Simulation summary

Calculations on MoCl5 on Co(0001)-(1×1)-H with H in fcc hollow sites (coverage 1.19 per nm², intact) with r2SCAN+rVV10 (remark: partly dissociated, with a bond stretched by over 18%) yield a shortest Cl-Co bond length between adsorbate and surface of 2.45 Å and a maximum change in Mo–Cl bond length upon adsorption of 0.515 Å.